DFT results

* Bi3Sb3S4Te5 [P1]: PET-OMAD-S+D3(BJ) (machine-learned potential) E_form -0.25 eV atom⁻¹
* Ca2Ag3In2 [C2/m]: DFT-PBEsol E_form -0.32 eV atom⁻¹
* Li2SiSe2S [Cmc2_1]: WC (remark: doubtful: it includes the strain energy of another functional's geometry) E_form -0.92 eV atom⁻¹
* Ba2AuN [R3m]: DFT-HSE06 E_form -0.51 eV atom⁻¹
* TiV2Mn [Immm]: DFT-r2SCAN E_form -0.08 eV atom⁻¹
* CuSnSb2 [I-42d]: DFT-PBEsol E_form 0.11 eV atom⁻¹
* Cu2MoCl6 [R3]: MS0 (remark: doubtful: it includes the strain energy of another functional's geometry) E_form -0.70 eV atom⁻¹
* MnFeB2 [Amm2]: DFT-r2SCAN E_form -0.39 eV atom⁻¹
* Al4Ti3C6 [R-3m]: DFT (LDA) (remark: doubtful: it includes the strain energy of another functional's geometry) E_form -0.41 eV atom⁻¹
* Pd2Au3CuSn6 [C2/m]: DFT-PBEsol E_form -0.31 eV atom⁻¹
* Ti2V4W3 [P-3m1]: DFT-HSE06 (remark: doubtful: it includes the strain energy of another functional's geometry) E_form 0.01 eV atom⁻¹
* HfZrAg2 [P4mm]: DFT-HSE06 E_form -0.12 eV atom⁻¹
* Hf2RuRh [Fm-3m]: DFT-r2SCAN E_form -0.85 eV atom⁻¹
* Pd6NiIn5 [Immm]: DFT (LDA) (remark: doubtful: it includes the strain energy of another functional's geometry) E_form -0.40 eV atom⁻¹
* BaSr2Cu3As3 [R32]: MS-B86bl E_form -0.77 eV atom⁻¹
* SrMg6La5 [Immm]: DFT-HSE06 (remark: doubtful: it includes the strain energy of another functional's geometry) E_form -0.14 eV atom⁻¹
* MoWRu4Ni4 [Amm2]: DFT-PBEsol E_form 0.14 eV atom⁻¹
* Pt3In8Ga [Pm-3m]: MACE-MPA-0 (machine-learned potential) E_form -0.37 eV atom⁻¹
* PdNb2S3Se3 [Cm]: rev-vdW-DF2 E_form -0.85 eV atom⁻¹
* HfTiV2N4 [R3m]: DFT-HSE06 (remark: doubtful: it includes the strain energy of another functional's geometry) E_form -1.35 eV atom⁻¹
* CsRbCa2H6 [Fm-3m]: DFT-PBEsol E_form -0.44 eV atom⁻¹
* MoReSn2S8 [P-6m2]: rVV10 E_form -0.36 eV atom⁻¹
* Hf3Zr2Ti2N7 [C2/m]: DFT-PBEsol E_form -1.87 eV atom⁻¹
* NiCu4Al5 [P4/mmm]: DFT-PBEsol E_form -0.29 eV atom⁻¹
* HfTiMo2N4 [C2/m]: DFT-HSE06 (remark: doubtful: it includes the strain energy of another functional's geometry) E_form -0.90 eV atom⁻¹
* Li2CdSiSe4 [I-42m]: rMS-RPBEl E_form -0.81 eV atom⁻¹
* La2YAg6Al6 [Fmmm]: DFT-PBEsol E_form -0.35 eV atom⁻¹
* BiSb2GaSe6 [Cm], sheet, 1 layer: rVV10 E_form -0.24 eV atom⁻¹
* MgSc2In [Pmmm]: DFT-r2SCAN E_form -0.33 eV atom⁻¹
* RhPdCuIn [F-43m]: PET-OMat-S (machine-learned potential) E_form -0.30 eV atom⁻¹
* triclinic BiNbO4: r2SCAN+rVV10 (remark: doubtful: it includes the strain energy of another functional's geometry) E_form -2.34 eV atom⁻¹
* VCr3Fe5 [Imm2]: optB86b-vdW (remark: doubtful: it includes the strain energy of another functional's geometry) E_form 0.08 eV atom⁻¹